Computed values

the transition state in the aqueous oxidation of the Si-H bond of SiH2(CH3)-H (a cluster model of hydrogen-rich SiC or SiCO) by H2O2, 3 further explicit waters, etchant at 1 mol/L, one-step oxidation; at this point: Si-O forms, H-O forms, Si-H breaks and O-O breaks | ωB97M-V/SMD//B3LYP-D4 | Si-H Wiberg bond order (bond to the leaving group): 0.70 | intrinsic atomic orbital charge on the central Si: 0.94 e | intrinsic atomic orbital charge on the leaving H: -0.15 e | Si-O Wiberg bond order (forming bond): 0.39
the transition state in the aqueous cleavage of the Si-H bond of SiH-H on an edge of a ten-atom cage cut from silicon and capped with H, as on a (100) face (a cluster model of silicon) by F⁻ with NH4⁺, 3 further explicit waters, etchant at 1 mol/L, its parts already together, direct path with no adduct; at this point: Si-F forms, Si-H breaks and H transfer | ωB97M-V/SMD//B3LYP-D4 | Si-H Wiberg bond order (bond to the leaving group): 0.27 | intrinsic atomic orbital charge on the central Si: 0.64 e | intrinsic atomic orbital charge on the leaving H: -0.25 e | Si-F Wiberg bond order (forming bond): 0.44